Computed values

According to rev-vdW-DF2, the surface reaction SiH2I2* → SiH2I* + I* on silicon-terminated NiSi2(111) precovered with 1.7 PF3/nm² (periodic surface cell of 1.15 square nanometres) (remark: this method missed its lab check on clean surfaces' barriers; an adsorbed state may be short-lived; only an estimate, as no saddle converged) has an energy barrier for the surface reaction from the adsorbed initial state of 0.12 eV and a reverse activation energy relative to the separately adsorbed products of 1.38 eV.

At the RPBE//rev-vdW-DF2 level, the reaction RhCp(CO)2* → Rh(cyclo[CCHCHCHCH])(CO)2* + H* on Rh(211) precovered with 1.7 (Cp) per nm² (periodic surface cell of 1.78 square nanometres) (remark: the layer rearranges into a higher form than its reference, and a lower one may exist; an adsorbate's ring lies on the surface, and has nearly left its metal; the search may have missed a lower arrangement of the layer; the barrier may be too low, as DFT didn't follow the whole path; DFT didn't follow the whole path; the saddle is mainly another motion than the bond's breaking) shows an energy barrier for the surface reaction from the adsorbed initial state of 0.78 eV.

At the r2SCAN+rVV10//rev-vdW-DF2 level, the reaction cyclo[CH2CH2CH2CH2CH]* → cyclo[CH2CH2CH2CHCH]* + H* on Mo/N-terminated β-Mo2N(001) (remark: the same calculation in rev-vdW-DF2 missed its lab check) shows an energy barrier for the surface reaction from the adsorbed initial state of 0.47 eV.

At the optB88-vdW//rev-vdW-DF2 level, the surface reaction CHCHCHCHC* → CHCHC* + C2H2* on the Si termination of HfSi(210) indexed with b < c < a (remark: the same calculation in rev-vdW-DF2 missed its lab check; a much lower path may exist) shows an energy barrier for the surface reaction from the adsorbed initial state of 1.67 eV.

At the optB88-vdW//rev-vdW-DF2 level, the reaction Al(CH3CH(CH2)CH3)2(dmap)* → Al(CH3CH(CH2)CH3)2* + dmap* on Al/Cu-terminated η2-CuAl(001) (axes b < c < a) (dmap: 1-dimethylamino-2-propoxide) (remark: the same calculation in rev-vdW-DF2 missed its lab check; the barrier may be far too high, as the path may not begin at the reactant's lowest pose) shows an energy barrier for the surface reaction from the adsorbed initial state of 1.45 eV and a saddle-point energy with respect to the gaseous reactant of -1.06 eV.

At the rev-vdW-DF2 level, the surface reaction Si2H6* → SiH3SiH2* + H* on the silicon-terminated (111) face of C54-phase TiSi2 at an initial C6H6 coverage of 1.7 per nm² (periodic surface cell of 1.82 square nanometres) (remark: this method missed its lab check on clean surfaces' barriers; an adsorbed state may be short-lived; it may split as it lands) shows an energy barrier for the surface reaction from the adsorbed initial state of 0.12 eV.

According to optB88-vdW//rev-vdW-DF2, the loss of one H atom from adsorbed CHCHCCHCCH to the Ir(100) surface, leaving CHCHCCHCC* and H* (remark: the same calculation in rev-vdW-DF2 missed its lab check) has an energy barrier for the surface reaction from the adsorbed initial state of 1.00 eV.

According to RPBE//rev-vdW-DF2, the reaction (Cp)* → CHCHCHCHCH* on Co/Si-terminated CoSi2(110) has an energy barrier for the surface reaction from the adsorbed initial state of 0.84 eV.